Crystal, Space group, System, Method, Result
monoclinic K4NaCl5, No. 12, -1% equibiaxial strain in (001), DFT (PBE), longest K bond length in the first coordination shell 3.227 Å; ε_zz (z normal to the (001) plane) 0.721 %
K3TaNb2O9, Amm2, +3% biaxial strain in the (100) plane, r2SCAN meta-GGA, longest K bond length in the first coordination shell 3.142 Å; ε_zz (z normal to the (100) plane) -1.487 %
orthorhombic K2NiAs2, No. 63, -, DFT-LDA, longest K bond length in the first coordination shell 3.916 Å
orthorhombic KRbFBr, No. 47, under 1 GPa, DFT (PBEsol), longest K bond length in the first coordination shell 3.744 Å; relative volume variation -4.442 %
monoclinic RbKH4N2, No. 6, uniaxial strain ∥ [100]: -1.5%, DFT-LDA, longest K bond length in the first coordination shell 2.987 Å; average transverse strain 0.432 %
monoclinic K4CuAlF8, No. 12, -1% equibiaxial strain in (001), DFT (PBEsol), longest K bond length in the first coordination shell 3.351 Å; ε_zz (z normal to the (001) plane) 0.983 %
RbKLa2Te4, C2/m, +1.5% uniaxial strain along [001], DFT (PBE), longest K bond length in the first coordination shell 3.667 Å; average transverse strain -0.418 %